First-principles data

| compound | system | functional | lowest Wiberg bond order from Ca to the ligand's phenolic O | highest Wiberg bond order from Ca to the ligand's phenolic O | WBO(Ca–OH) | smallest WBI between Ca and a coordinated water molecule | highest Wiberg bond index (WBI) between Ca and a coordinated water molecule |
|---|---|---|---|---|---|---|---|
| [Ca(C₆H₄O₂)(OH)(H₂O)₅]⁻ in aqueous solution | distorted dodecahedral, singlet, ligand bound by 2 phenolic O; ligand, in any protonation state: catecholate | ωB97M-V/SMD//B3LYP-D4 with no outer waters | 0.05 | 0.07 | 0.06 | 0.04 | 0.05 |